{"formula": "InSbSSe2", "sg": "P3m1", "case": "-0.5% uniaxial strain along [11-20]", "xc": "LDA", "E_strain [meV per atom]": 0.164, "uniaxial tensile stress (negative in compression) [GPa]": -0.363, "harmonic average of the effective mass of holes over crystal directions [m0]": 0.483}
{"formula": "CaBi2ZrO6", "sg": "R3", "xc": "G0W0+BSE", "median optical transition energy [eV]": 6.199}
{"formula": "Pb2GeO4", "sg": "I4/mmm", "xc": "PBEsol", "average volume per atom [Å3/atom]": 13}
{"formula": "CaNaAuGeS4", "sg": "C2", "case": "-4.5% biaxial strain in the (010) plane", "xc": "GLLB-SC", "conduction-band effective mass [m0]": 0.55}
{"formula": "MnAu4Mg3", "sg": "I4/mmm", "case": "+1.5% biaxial strain in the (001) plane", "xc": "MS-PBEl", "calculated VBM–CBM gap [eV]": 0.0}
{"formula": "lithium thiogallate (LiGaS2)", "sg": "Amm2", "xc": "HSE06", "remark": "doubtful: it includes the strain energy of another functional's geometry", "E − E(I-42d ordering) [meV per atom]": 141.6}
{"formula": "RbVBr3", "sg": "P63/mmc", "case": "+1.5% uniaxial strain along [1-100]", "xc": "LDA", "calculated VBM–CBM gap [eV]": 0.2}
{"formula": "Co3Pt3NiSn", "sg": "Amm2", "xc": "r2SCAN", "average volume per atom [Å3/atom]": 14}
{"formula": "C4H9PO4S", "sg": "Pc", "case": "+1% uniaxial strain along [001]", "xc": "HSE06+D3(BJ)", "calculated E_g (direct) [eV]": 5.433, "harmonic average of the effective mass of holes over crystal directions [m0]": 1.748}
{"formula": "TlGaSSe", "sg": "P3m1", "case": "+0.75% uniaxial strain along [1-100]", "xc": "PET-OMat-S+D3(BJ) (machine-learned potential)", "average volume per atom [Å3/atom]": 25}
{"formula": "Cs3NbO4", "sg": "I-42m", "case": "on the lattice of Rb3NbO4", "xc": "DD-r2SCANH", "calculated VBM–CBM gap [eV]": 6.4}
{"formula": "BaGe6", "sg": "Cmcm", "xc": "r2SCAN", "DOS within ~0.4 eV of E_F [states/eV per atom]": 0.246}
{"formula": "α-Ga4GeO8", "case": "-1.5% uniaxial strain along [010]", "xc": "r2SCAN", "calculated E_g (direct) [eV]": 3.040}
{"formula": "Fe3ZnCd2", "sg": "P4/mmm", "xc": "r2SCAN", "DOS within ~0.2 eV of E_F [states/eV per atom]": 0.449, "electron spin polarization in an energy window around E_F [%]": -34.98, "maximum spin magnetic moment on a single atom [Bohr magnetons]": 2.979, "atomic orbital magnetic moment (most magnetic element) [Bohr magnetons]": 0.048}
{"formula": "SrAu5Zn", "sg": "I-4m2", "xc": "PET-MAD-S 1.6 (machine-learned potential)", "elastic constant C11 [GPa]": 79.53, "elastic constant C12 [GPa]": 130.6, "elastic constant C13 [GPa]": 65.10, "elastic constant C33 [GPa]": 166.5, "elastic constant C44 [GPa]": 16.73}
{"formula": "HfSTe", "sg": "Aem2", "case": "+4.5% shear strain between [001] and [010]", "xc": "v2-sregTM", "DOS within ~0.2 eV of E_F [states/eV per atom]": 0.198}